Within r2SCAN, intermetallic Ca3Ni4Ga7 (C2/m) is found to have a bulk resistivity times mean free path along the axis where the product is largest of 27.0 ×10⁻¹⁶ Ω m².

Within r2SCAN, YPd6Sn4 (P-6m2) is found to have a bulk resistivity times mean free path along the axis where the product is largest of 21.2 ×10⁻¹⁶ Ω m².

Within r2SCAN, intermetallic Zn2Al3 (C2/m) is found to have a bulk resistivity times mean free path along the axis where the product is largest of 8.51 ×10⁻¹⁶ Ω m².

Within r2SCAN, intermetallic Mg14GaSn (Amm2) is found to have a bulk resistivity times mean free path along the axis where the product is largest of 16.4 ×10⁻¹⁶ Ω m².

FeRu3Ir4 (C2/m) was studied in r2SCAN, where its bulk resistivity times mean free path along the axis where the product is largest equals 11.7 ×10⁻¹⁶ Ω m².

Within r2SCAN, the titanium iron antimonide Ti2FeSb (P21/m) is found to have a bulk resistivity times mean free path along the axis where the product is largest of 35.1 ×10⁻¹⁶ Ω m².

Within r2SCAN, intermetallic TiZn13 (C2/m) is found to have a bulk resistivity times mean free path along the axis where the product is largest of 20.7 ×10⁻¹⁶ Ω m².

the scandium ruthenium rhodium boride ScRuRh2B (P4/mmm) was studied in r2SCAN, where its bulk resistivity times mean free path along the axis where the product is largest equals 15.8 ×10⁻¹⁶ Ω m².

Within r2SCAN, Bi1 C1 Y2 (P63/mmc) is found to have a bulk resistivity times mean free path along the axis where the product is largest of 225 ×10⁻¹⁶ Ω m².

intermetallic Sc6InAl5 (Immm) was studied in r2SCAN, where its bulk resistivity times mean free path along the axis where the product is largest equals 24.3 ×10⁻¹⁶ Ω m².

Y2Zn3Al (Cm) was studied in r2SCAN, where its bulk resistivity times mean free path along the axis where the product is largest equals 22.0 ×10⁻¹⁶ Ω m².

Within r2SCAN, intermetallic InGa2Sn4 (Cmmm) is found to have a bulk resistivity times mean free path along the axis where the product is largest of 12.0 ×10⁻¹⁶ Ω m².

Sn6PSe3S2 (C2/m) was studied in r²SCAN+rVV10, where its bulk resistivity times mean free path along the axis where the product is largest equals 29.2 ×10⁻¹⁶ Ω m².

Y2FeCo3 (P63/mmc) was studied in r2SCAN, where its bulk resistivity times mean free path along the axis where the product is largest equals 17.7 ×10⁻¹⁶ Ω m² and its spin polarisation of the current equals 33 %.

intermetallic YRh2Pt (R-3m) was studied in r2SCAN, where its bulk resistivity times mean free path along the axis where the product is largest equals 19.3 ×10⁻¹⁶ Ω m².

Within r2SCAN, intermetallic Mg5Pd4In4 (I4/m) is found to have a bulk resistivity times mean free path along the axis where the product is largest of 19.9 ×10⁻¹⁶ Ω m².